DFT results

Formula, Method, Result
CCHCHCHCC adsorbed on the Al-terminated RuAl(100) surface, rev-vdW-DF2, shortest bond from adsorbate C to surface Al 1.91 Å; shortest bond from adsorbate C to surface Ru 2.19 Å; longest C-C bond length within the adsorbate 1.48 Å; longest C-H bond length within the adsorbate 1.10 Å
CHCHCCH adsorbed on the Al-terminated θ-CuAl₂(001) surface, rev-vdW-DF2, shortest bond from adsorbate C to surface Al 1.98 Å; longest C-H bond length within the adsorbate 1.11 Å; longest C-C bond length within the adsorbate 1.47 Å
CHC adsorbed on Al/Sc-terminated Al3Sc(111), rev-vdW-DF2, shortest bond from adsorbate C to surface Al 1.95 Å; shortest bond from adsorbate C to surface Sc 2.34 Å; C-C bond length within the adsorbate 1.50 Å; C-H bond length within the adsorbate 1.11 Å
CH3C(CH)CH2 adsorbed on Al-terminated Al3Ta(110), rev-vdW-DF2, shortest bond from adsorbate C to surface Al 2.06 Å; longest C-C bond length within the adsorbate 1.51 Å